Computed values

Calculations on HgAu2SiTeSe3 (space group Cm) with r²SCAN yield a r2SCAN λep at a hole doping of 0.1 h⁺/atom of 0.41, an ω_log (r2SCAN, 0.1 holes/atom) of 5.3 meV, a superconducting critical temperature Tc at a hole doping of 0.1 per atom (anisotropic theory, r2SCAN) of 0.3 K and a r2SCAN superconducting transition temperature at a doping of 0.1 holes per atom of 0.2 K. Calculations on K5Na3Ta5Nb3O24 (space group P1) with r²SCAN yield a G of 66 GPa and an elastic modulus of 174 GPa.